Computed values

Within r²SCAN+U, K₂NiCoF₆ (P4/mmm, tetragonal) is found to have a heat of formation of -2.7 eV per atom. Ca2Mn2Ni15 (R-3m) was studied in r2SCAN, where its heat of formation equals -0.1 eV per atom. Within r²SCAN+rVV10, RbAlSi (P63/mmc) is found to have a heat of formation of -0.1 eV per atom. LaThI₆ (Pm, monoclinic) was studied in r²SCAN+rVV10, where its heat of formation equals -1.5 eV per atom. Within r²SCAN+rVV10, Bi2PtO2Br4 (Pnnm) is found to have a heat of formation of -0.9 eV per atom. Ho₃In₂ (I4/mcm, tetragonal) (no spin) was studied in r2SCAN, where its heat of formation equals -0.6 eV per atom. BaCoSi₂O₆ (Fdd2, orthorhombic) was studied in r²SCAN+U, where its heat of formation equals -2.7 eV per atom. LiSr2Mg2As3 (P63/mmc) was studied in r²SCAN+rVV10, where its heat of formation equals -1.2 eV per atom.